Calculated properties

r2SCAN shifted to the HSE06 gap run on K2Li12Te7 (potassium lithium telluride) (P-3) finished: E_onset (direct absorption, α = 1/μm) = 3.30 eV, computed optical absorption onset relative to Eg = 0.33 eV, E_onset (direct absorption, α = 10/μm) = 3.89 eV, coefficient of direct absorption for 589 nm light = 0.00 per μm, ideal solar cell efficiency for a 0.5 μm thick absorber with direct absorption only = 2.1 %
r2SCAN+rVV10 shifted to the HSE06 gap run on (NH4)2SO3·H2O (P2_1/c) finished: E_onset (direct absorption, α = 1/μm) = 6.41 eV, computed optical absorption onset relative to Eg = 0.14 eV, E_onset (direct absorption, α = 10/μm) = 6.63 eV, coefficient of direct absorption for 589 nm light = 0.00 per μm, ideal solar cell efficiency for a 0.5 μm thick absorber with direct absorption only = 0.0 %
r2SCAN+U shifted to the HSE06 gap run on Rb3MoF7 (rubidium molybdenum fluoride) (Cm) finished: E_onset (direct absorption, α = 1/μm) = 6.76 eV, computed optical absorption onset relative to Eg = 2.60 eV, E_onset (direct absorption, α = 10/μm) = 7.61 eV, coefficient of direct absorption for 589 nm light = 0.00 per μm, ideal solar cell efficiency for a 0.5 μm thick absorber with direct absorption only = 0.0 %
r2SCAN+U shifted to the HSE06 gap run on BaHo2CoO5 (barium holmium cobalt oxide) (Pnma) (remark: 4f levels left out) finished: E_onset (direct absorption, α = 1/μm) = 4.00 eV, computed optical absorption onset relative to Eg = 0.13 eV, E_onset (direct absorption, α = 10/μm) = 5.28 eV, coefficient of direct absorption for 589 nm light = 0.00 per μm, ideal solar cell efficiency for a 0.5 μm thick absorber with direct absorption only = 0.0 %
r2SCAN+U+rVV10 shifted to the HSE06 gap run on CsScVI6 (P312) finished: E_onset (direct absorption, α = 1/μm) = 3.08 eV, computed optical absorption onset relative to Eg = 0.08 eV, E_onset (direct absorption, α = 10/μm) = 3.89 eV, coefficient of direct absorption for 589 nm light = 0.00 per μm, ideal solar cell efficiency for a 0.5 μm thick absorber with direct absorption only = 2.5 %
r2SCAN shifted to the HSE06 gap run on high-temperature BaSiO3 finished: E_onset (direct absorption, α = 1/μm) = 7.07 eV, computed optical absorption onset relative to Eg = 0.69 eV, E_onset (direct absorption, α = 10/μm) = 7.55 eV, coefficient of direct absorption for 589 nm light = 0.00 per μm, ideal solar cell efficiency for a 0.5 μm thick absorber with direct absorption only = 0.0 %
r2SCAN shifted to the HSE06 gap run on TaLiSiO5 (P2_1/c) finished: E_onset (direct absorption, α = 1/μm) = 5.89 eV, computed optical absorption onset relative to Eg = 0.36 eV, E_onset (direct absorption, α = 10/μm) = 6.11 eV, coefficient of direct absorption for 589 nm light = 0.00 per μm, ideal solar cell efficiency for a 0.5 μm thick absorber with direct absorption only = 0.0 %
r2SCAN+U+rVV10 shifted to the HSE06 gap run on BaFeBr4 (barium iron bromide) (I4_122) finished: E_onset (direct absorption, α = 1/μm) = 3.88 eV, computed optical absorption onset relative to Eg = 0.34 eV, E_onset (direct absorption, α = 10/μm) = 4.81 eV, coefficient of direct absorption for 589 nm light = 0.00 per μm, ideal solar cell efficiency for a 0.5 μm thick absorber with direct absorption only = 0.2 %
r2SCAN shifted to the HSE06 gap run on Cs2Al2O7H6 (Aea2) finished: E_onset (direct absorption, α = 1/μm) = 6.78 eV, computed optical absorption onset relative to Eg = 0.41 eV, E_onset (direct absorption, α = 10/μm) = 7.77 eV, coefficient of direct absorption for 589 nm light = 0.00 per μm, ideal solar cell efficiency for a 0.5 μm thick absorber with direct absorption only = 0.0 %
r2SCAN+rVV10 shifted to the HSE06 gap run on NH4In(C2O4)2·2H2O (P6_222) finished: E_onset (direct absorption, α = 1/μm) = 5.81 eV, computed optical absorption onset relative to Eg = 0.47 eV, E_onset (direct absorption, α = 10/μm) = 6.20 eV, coefficient of direct absorption for 589 nm light = 0.00 per μm, ideal solar cell efficiency for a 0.5 μm thick absorber with direct absorption only = 0.0 %
r2SCAN+rVV10 shifted to the HSE06 gap run on Li2RbTeCl (I4mm) finished: E_onset (direct absorption, α = 1/μm) = 3.34 eV, computed optical absorption onset relative to Eg = 0.29 eV, E_onset (direct absorption, α = 10/μm) = 4.72 eV, coefficient of direct absorption for 589 nm light = 0.00 per μm, ideal solar cell efficiency for a 0.5 μm thick absorber with direct absorption only = 1.7 %
r2SCAN shifted to the HSE06 gap run on Pr2Ge2O7 (P1) (remark: 4f levels left out) finished: E_onset (direct absorption, α = 1/μm) = 5.72 eV, computed optical absorption onset relative to Eg = 0.19 eV, E_onset (direct absorption, α = 10/μm) = 6.57 eV, coefficient of direct absorption for 589 nm light = 0.00 per μm, ideal solar cell efficiency for a 0.5 μm thick absorber with direct absorption only = 0.0 %
r2SCAN shifted to the HSE06 gap run on K2NiS2 (potassium nickel sulfide) (Immm) finished: E_onset (direct absorption, α = 1/μm) = 3.49 eV, computed optical absorption onset relative to Eg = 0.90 eV, E_onset (direct absorption, α = 10/μm) = 3.90 eV, coefficient of direct absorption for 589 nm light = 0.00 per μm, ideal solar cell efficiency for a 0.5 μm thick absorber with direct absorption only = 1.4 %
r2SCAN+U shifted to the HSE06 gap run on BaZnMoF7 (barium zinc molybdenum fluoride) (P2_1/c) finished: E_onset (direct absorption, α = 1/μm) = 5.17 eV, computed optical absorption onset relative to Eg = 0.63 eV, E_onset (direct absorption, α = 10/μm) = 7.53 eV, coefficient of direct absorption for 589 nm light = 0.00 per μm, ideal solar cell efficiency for a 0.5 μm thick absorber with direct absorption only = 0.0 %
r2SCAN shifted to the HSE06 gap run on defect chalcopyrite CdGa2S4 (I-4) finished: E_onset (direct absorption, α = 1/μm) = 3.33 eV, computed optical absorption onset relative to Eg = 0.03 eV, E_onset (direct absorption, α = 10/μm) = 4.22 eV, coefficient of direct absorption for 589 nm light = 0.00 per μm, ideal solar cell efficiency for a 0.5 μm thick absorber with direct absorption only = 2.0 %
r2SCAN shifted to the HSE06 gap run on Rh2Na2GeO6 (C2/m) finished: E_onset (direct absorption, α = 1/μm) = 3.90 eV, computed optical absorption onset relative to Eg = 0.12 eV, E_onset (direct absorption, α = 10/μm) = 4.30 eV, coefficient of direct absorption for 589 nm light = 0.00 per μm, ideal solar cell efficiency for a 0.5 μm thick absorber with direct absorption only = 0.1 %
r2SCAN+rVV10 shifted to the HSE06 gap run on PbNp2Br8 (lead neptunium bromide) (C2/m) finished: E_onset (direct absorption, α = 1/μm) = 3.12 eV, computed optical absorption onset relative to Eg = 0.04 eV, E_onset (direct absorption, α = 10/μm) = 4.53 eV, coefficient of direct absorption for 589 nm light = 0.00 per μm, ideal solar cell efficiency for a 0.5 μm thick absorber with direct absorption only = 3.1 %
r2SCAN+rVV10 shifted to the HSE06 gap run on C5H3N3 (P212121) finished: E_onset (direct absorption, α = 1/μm) = 4.79 eV, computed optical absorption onset relative to Eg = 0.06 eV, E_onset (direct absorption, α = 10/μm) = 4.97 eV, coefficient of direct absorption for 589 nm light = 0.00 per μm, ideal solar cell efficiency for a 0.5 μm thick absorber with direct absorption only = 0.0 %
r2SCAN+U+rVV10 shifted to the HSE06 gap run on RbLiFe2Cl6 (rubidium lithium iron chloride) (P1) finished: E_onset (direct absorption, α = 1/μm) = 3.96 eV, computed optical absorption onset relative to Eg = 0.30 eV, E_onset (direct absorption, α = 10/μm) = 5.19 eV, coefficient of direct absorption for 589 nm light = 0.00 per μm, ideal solar cell efficiency for a 0.5 μm thick absorber with direct absorption only = 0.2 %
r2SCAN shifted to the HSE06 gap run on Rb3BiPa2O9 (rubidium bismuth protactinium oxide) (P-3m1) finished: E_onset (direct absorption, α = 1/μm) = 3.34 eV, computed optical absorption onset relative to Eg = 0.22 eV, E_onset (direct absorption, α = 10/μm) = 3.40 eV, coefficient of direct absorption for 589 nm light = 0.00 per μm, ideal solar cell efficiency for a 0.5 μm thick absorber with direct absorption only = 1.9 %
r2SCAN+U shifted to the HSE06 gap run on KMnCl3 (potassium manganese chloride) (Pnma) finished: E_onset (direct absorption, α = 1/μm) = 5.76 eV, computed optical absorption onset relative to Eg = 0.22 eV, E_onset (direct absorption, α = 10/μm) = 5.86 eV, coefficient of direct absorption for 589 nm light = 0.00 per μm, ideal solar cell efficiency for a 0.5 μm thick absorber with direct absorption only = 0.0 %
r2SCAN shifted to the HSE06 gap run on La2TmInO6 (lanthanum thulium indium oxide) (P2_1/c) (remark: 4f levels left out) finished: E_onset (direct absorption, α = 1/μm) = 5.98 eV, computed optical absorption onset relative to Eg = 0.33 eV, E_onset (direct absorption, α = 10/μm) = 6.24 eV, coefficient of direct absorption for 589 nm light = 0.00 per μm, ideal solar cell efficiency for a 0.5 μm thick absorber with direct absorption only = 0.0 %
r2SCAN shifted to the HSE06 gap + spin-orbit coupling run on BiLiP2O7 (P2_1) finished: E_onset (direct absorption, α = 1/μm) = 4.92 eV, computed optical absorption onset relative to Eg = 0.10 eV, E_onset (direct absorption, α = 10/μm) = 4.97 eV, coefficient of direct absorption for 589 nm light = 0.00 per μm, ideal solar cell efficiency for a 0.5 μm thick absorber with direct absorption only = 0.0 %
r2SCAN+rVV10 shifted to the HSE06 gap run on C7H8BiBr3Te (P2_1/c) finished: E_onset (direct absorption, α = 1/μm) = 3.40 eV, computed optical absorption onset relative to Eg = 0.17 eV, E_onset (direct absorption, α = 10/μm) = 3.50 eV, coefficient of direct absorption for 589 nm light = 0.00 per μm, ideal solar cell efficiency for a 0.5 μm thick absorber with direct absorption only = 1.8 %
r2SCAN shifted to the HSE06 gap run on CsCuF6 (R-3m) finished: E_onset (direct absorption, α = 1/μm) = 2.92 eV, computed optical absorption onset relative to Eg = 0.16 eV, E_onset (direct absorption, α = 10/μm) = 3.04 eV, coefficient of direct absorption for 589 nm light = 0.00 per μm, ideal solar cell efficiency for a 0.5 μm thick absorber with direct absorption only = 5.5 %
r2SCAN shifted to the HSE06 gap run on Tl2SeCl2F4 (I4/mmm) finished: E_onset (direct absorption, α = 1/μm) = 3.61 eV, computed optical absorption onset relative to Eg = 0.08 eV, E_onset (direct absorption, α = 10/μm) = 3.61 eV, coefficient of direct absorption for 589 nm light = 0.00 per μm, ideal solar cell efficiency for a 0.5 μm thick absorber with direct absorption only = 0.8 %
r2SCAN+U shifted to the HSE06 gap run on FeTaO4 (iron tantalum oxide) (Cmm2) finished: E_onset (direct absorption, α = 1/μm) = 3.71 eV, computed optical absorption onset relative to Eg = 0.33 eV, E_onset (direct absorption, α = 10/μm) = 3.91 eV, coefficient of direct absorption for 589 nm light = 0.00 per μm, ideal solar cell efficiency for a 0.5 μm thick absorber with direct absorption only = 0.5 %
r2SCAN+rVV10 shifted to the HSE06 gap run on TlN2F (Cm) finished: E_onset (direct absorption, α = 1/μm) = 4.34 eV, computed optical absorption onset relative to Eg = 0.30 eV, E_onset (direct absorption, α = 10/μm) = 4.48 eV, coefficient of direct absorption for 589 nm light = 0.00 per μm, ideal solar cell efficiency for a 0.5 μm thick absorber with direct absorption only = 0.0 %
r2SCAN shifted to the HSE06 gap run on Na2SnH2F8 (C2/m) finished: E_onset (direct absorption, α = 1/μm) = 8.11 eV, computed optical absorption onset relative to Eg = 0.31 eV, E_onset (direct absorption, α = 10/μm) = 8.59 eV, coefficient of direct absorption for 589 nm light = 0.00 per μm, ideal solar cell efficiency for a 0.5 μm thick absorber with direct absorption only = 0.0 %
r2SCAN shifted to the HSE06 gap run on SrTmNpO6 (P-31c) (remark: 4f levels left out) finished: E_onset (direct absorption, α = 1/μm) = 3.30 eV, computed optical absorption onset relative to Eg = 0.09 eV, E_onset (direct absorption, α = 10/μm) = 4.22 eV, coefficient of direct absorption for 589 nm light = 0.00 per μm, ideal solar cell efficiency for a 0.5 μm thick absorber with direct absorption only = 2.0 %
r2SCAN shifted to the HSE06 gap run on NaCdAlF6 (sodium cadmium aluminum fluoride) (Pnma) finished: E_onset (direct absorption, α = 1/μm) = 7.40 eV, computed optical absorption onset relative to Eg = 0.28 eV, E_onset (direct absorption, α = 10/μm) = 7.94 eV, coefficient of direct absorption for 589 nm light = 0.00 per μm, ideal solar cell efficiency for a 0.5 μm thick absorber with direct absorption only = 0.0 %
r2SCAN+rVV10 shifted to the HSE06 gap run on C12H16O3 (P-1) finished: E_onset (direct absorption, α = 1/μm) = 3.79 eV, computed optical absorption onset relative to Eg = 0.01 eV, E_onset (direct absorption, α = 10/μm) = 3.80 eV, coefficient of direct absorption for 589 nm light = 0.00 per μm, ideal solar cell efficiency for a 0.5 μm thick absorber with direct absorption only = 0.3 %